Simulation summary

Calculations on AgSbF6 (R-3) with HSE (remark: without LO-TO splitting) yield a highest phonon wavenumber at q = 0 (without LO–TO splitting) of 636 cm-1.
With r²SCAN, we obtain for NiAs-type SnIr (P63/mmc) ((11-20) plane strained biaxially by +1%) (remark: without LO-TO splitting) a highest phonon wavenumber at q = 0 (without LO–TO splitting) of 170 cm-1.
Calculations on ZnAg2Br4 (I-4) (lattice parameters set to Ag2ZnCl4 values) with r²SCAN (remark: without LO-TO splitting) yield a highest phonon wavenumber at q = 0 (without LO–TO splitting) of 239 cm-1.
With SevenNet-0 (machine-learned potential), we obtain for Fe4TiSi3 (P4/mmm) (remark: without LO-TO splitting) a highest phonon wavenumber at q = 0 (without LO–TO splitting) of 390 cm-1.
With r²SCAN, we obtain for Co3Ni (Pm-3m) (remark: without LO-TO splitting) a highest phonon wavenumber at q = 0 (without LO–TO splitting) of 261 cm-1.
With GGA-PBEsol, we obtain for CdAg2Se4 (I41/a) (remark: doubtful: the cell's symmetry or starting geometry may have kept it from a lower structure; without LO-TO splitting) a highest phonon wavenumber at q = 0 (without LO–TO splitting) of 243 cm-1.
Calculations on NiSiO3 (R-3) with r²SCAN (remark: without LO-TO splitting) yield a highest phonon wavenumber at q = 0 (without LO–TO splitting) of 790 cm-1.
Calculations on cubic perovskite MgCsCl3 (at p = 1 GPa) with GGA-PBEsol (remark: without LO-TO splitting) yield a highest phonon wavenumber at q = 0 (without LO–TO splitting) of 268 cm-1.